Ge replacing Si next to P replacing Si in beta-trisilicon tetranitride [P6_3/m, no. 176] (charge 0, spin 1/2, about C1 symmetry, nucleus: Si with 4 N at 1.66 to 1.74 Å, 2.99 Å from the atom with the most spin) was studied in r2SCAN on HSE06 geometries (remark: this charge is never the stable one; the isotropic part lacks core polarization), where its isotropic ²⁹Si hyperfine coupling a equals -42.7 MHz and its axial ²⁹Si hyperfine coupling b (A∥ = a + 2b) equals -4.09 MHz.
Ni replacing Si in 3C-carborundum (3C polytype, charge -1, spin 3/2, about Td symmetry, nucleus: Si with 4 C at 1.85 to 1.90 Å, 3.07 Å from the atom with the most spin, mean of 12 alike) was studied in DFT-HSE06 (remark: the isotropic part lacks core polarization), where its isotropic ²⁹Si hyperfine coupling a equals -0.14 MHz and its axial ²⁹Si hyperfine coupling b (A∥ = a + 2b) equals -0.40 MHz.
Substitutional Pt next to substitutional S in elemental silicon-I (charge 0, spin 1, about C3v symmetry, nucleus: Si with 4 Si at 2.35 to 2.36 Å, 5.81 Å from the atom with the most spin, mean of 3 alike) was studied in DFT-HSE06 (remark: the ground state is unsure; sensitive to the k-mesh; the isotropic part lacks core polarization), where its isotropic ²⁹Si hyperfine coupling a equals -5.80 MHz and its axial ²⁹Si hyperfine coupling b (A∥ = a + 2b) equals -0.50 MHz.
Within DFT-HSE06, a germanium–silicon divacancy in zincblende SiGe (an ordered alloy, charge +1, spin 1/2, about Cs symmetry, nucleus: Si with 4 Ge at 2.40 Å, 11.8 Å from the atom with the most spin) (remark: rough, as it's sensitive to the k-mesh; the isotropic part lacks core polarization) is found to have an isotropic ²⁹Si hyperfine coupling a of -9.82 MHz and an axial ²⁹Si hyperfine coupling b (A∥ = a + 2b) of -0.78 MHz.
Mg on Si's site next to S on O's site in α-quartz SiO2 [P3221] (charge +1, spin 1/2, about C1 symmetry, nucleus: Si with 3 O at 1.59 to 1.61 Å and 1 S at 2.32 Å, 2.32 Å from the atom with the most spin) was studied in r2SCAN on HSE06 geometries (remark: this charge is never the stable one; the isotropic part lacks core polarization), where its isotropic ²⁹Si hyperfine coupling a equals 19.7 MHz and its axial ²⁹Si hyperfine coupling b (A∥ = a + 2b) equals -1.01 MHz.
Ti replacing Hf next to Y replacing Hf in hafnium(IV) silicate [I4_1/amd, no. 141] (charge 0, spin 1/2, about C1 symmetry, nucleus: Si with 4 O at 1.61 to 1.67 Å, 3.22 Å from the atom with the most spin) was studied in PBEsol on HSE06 geometries (remark: the isotropic part lacks core polarization), where its isotropic ²⁹Si hyperfine coupling a equals 12.4 MHz and its axial ²⁹Si hyperfine coupling b (A∥ = a + 2b) equals -0.61 MHz.
Within r2SCAN on HSE06 geometries, Co replacing Si in sinoite (disilicon dinitride oxide) (charge +1, spin 3, about C1 symmetry, nucleus: Si with 1 O at 1.61 Å and 3 N at 1.71 to 1.75 Å, 3.09 Å from the atom with the most spin) (remark: the isotropic part lacks core polarization) is found to have an isotropic ²⁹Si hyperfine coupling a of 2.63 MHz and an axial ²⁹Si hyperfine coupling b (A∥ = a + 2b) of -0.36 MHz.